DFT results

| Compound | System | Method | Remark | Result |
|---|---|---|---|---|
| Hf adatom on Ir(111) | - | r2SCAN+rVV10 | - | d(ad–Ir), shortest, most stable site 2.48 angstrom; adatom z coordinate at its ground-state site, with the clean surface's topmost atom at z = 0 1.92 angstrom; Bader charge at the most stable site 1.47 e; adatom local spin magnetic moment, magnitude, by Hirshfeld analysis at the energetically most favourable site 0.00 μB; energy cost of moving from the fcc to the hcp hollow -0.268 eV |
| surface reaction CH2C(CH)NH2* → CH2C(CH)NH* + H* over θ-CuAl2(101) (Al/Cu termination) | - | harmonic transition-state theory on RPBE//rev-vdW-DF2 | the surface itself rearranges | log10 of the forward rate constant in s⁻¹ at 200 °C -2.2; log10 of the forward rate constant in s⁻¹ at 300 °C 0.3; log10 of the forward rate constant in s⁻¹ at 400 °C 2.1 |
| Os adatom on Au(100) | - | DFT-PBEsol | the same calculation in r2SCAN+rVV10 missed its lab check on metal adatoms; the adatom is metastable, as it's lower once it enters or rearranges the surface | Eb of the adatom relative to the free atom (negative = bound) -5.111 eV |
| amorphous In-Zn oxide (In:Zn = 1:2) | Zn atom (bonded to 4 O; 3.59 Å from the defect) at an O vacancy (charge +2; the missing O was bonded to 1 In and 3 Zn; nearest metals Zn at 2.5 Å, In at 2.8 Å, Zn at 2.9 Å, Zn at 3.0 Å and Zn at 3.1 Å) | DFT-r2SCAN | such values missed their lab check; a learned potential made the glass | ⁶⁷Zn quadrupolar coupling constant C_Q 16.7 MHz; η (EFG) 0.15 |
| vapor-phase ligand metathesis of IrCl3 with SiH2Cl2 giving IrHCl2 and SiHCl3 | - | PBE0-D3(BJ)//ωB97X-D3(BJ) | not checked against measurements; strong spin-orbit coupling is left out | heat of reaction ΔH at 298 K -115.8 kJ/mol |
| 4H-carborundum | C_i–Ti_Si, 4H polytype, charge +1, spin 1/2, on the quasi-cubic site of Si, about Cs symmetry, nucleus: Ti with 6 C at 1.98 to 2.59 Å, part of the defect, 2.31 Å from the atom with the most spin | r2SCAN on HSE06 geometries | this charge is never the stable one | spin density integrated over the atom's Voronoi cell 0.275 electrons |
| all-amorphous HfO2-on-InGaZn4O7 stack | Ga atom (bonded to 3 O at 1.76 to 1.80 Å; 1.8 Å from the defect's centre; 2.7 Å into the amorphous InGaZn4O7 from the interface) at an O vacancy (charge +2; 2.0 Å into the amorphous InGaZn4O7 from the interface) in a stack | HSE06 ΔSCF | atoms' shifts narrowly missed their lab check; one small model of the interface; includes a wider rearrangement of the stack; atoms move off their sites | XPS binding-energy shift of Ga 2p from the same atom's defect-free value 0.99 eV |
| amorphous InGaZnO4 with 6.9 OH per nm² | band of the O-H stretch of OH bonded to Ga and In (one mode per cell) at the reacting site after the step O-H* + O-HfCl3* → (O)2HfCl2* + HCl (earlier: HfCl4 binds at O-H and loses Cl as HCl), 1.2 nm² cell | r2SCAN+rVV10 | one small patch, and a learned potential made the glass; the product may have lower forms | average length of the stretching bonds 0.963 angstrom; Cartesian force constant of the bonded pair projected onto the bond axis 49.6 eV/Å² |